When CGe2Pb2Si3 (space group C2, no. 5) is calculated with HSE06, the formation energy referenced to the I-42m phases of CGe2Si5 and CGe2Pb5 is 89.65 meV per atom.